Task: estimate the r²SCAN with HSE06 band edges result for a crystalline NbW gate electrode on ZrO2 (remark: a learned potential made the glass; doubtful).
Answer: EF − Ev at the interface 3.972 eV

Task: estimate the r²SCAN+rVV10 with HSE06 band edges result for a hexagonal SrIn2P2 (0001)/cubic BAs (111)B heterostructure.
Answer: hole barrier from SrIn2P2 into BAs 0.20 eV and electron barrier from BAs into SrIn2P2 -0.55 eV

Task: estimate the DFT-r2SCAN result for a ZrSi2 contact on Si (110), with Sr segregated at the interface.
Answer: interfacial energy γ 0.91 J/m²

Task: estimate the r²SCAN+rVV10 with HSE06 band edges result for a cubic PbTe (100)/tetragonal Ba2ZrO4 (001) heterostructure.
Answer: hole barrier from PbTe into Ba2ZrO4 1.96 eV

Task: estimate the r²SCAN+rVV10 with HSE06 band edges result for the ZnPS3/ZrSSe vdW heterojunction (remark: this method failed a lab check: barrier for holes).
Answer: hole barrier from ZrSSe into ZnPS3 0.448 eV

Q: What does r²SCAN+rVV10 with HSE06 band edges give for a hexagonal InGaO3 (0001)/rhombohedral MgB9N (0001) heterostructure?
A: The hole barrier from InGaO3 into MgB9N is -3.49 eV and the electron barrier from MgB9N into InGaO3 is -2.54 eV.

Q: What does DFT-r2SCAN give for a CuSc gate electrode on Al2O3 (remark: a learned potential made the glass)?
A: The work function of the separated electrode is 3.076 eV and the work of separation with slabs frozen at the interface geometry is 3.621 J/m².

Task: estimate the a dielectric-dependent hybrid with spin–orbit coupling result for the junction between LaAl0.25Y0.75O3 and PbZr0.25Hf0.75O3 on PbZr0.25Hf0.75O3(001) (remark: this method failed a lab check: barrier for electrons).
Answer: electron barrier from LaAl0.25Y0.75O3 into PbZr0.25Hf0.75O3 -2.665 eV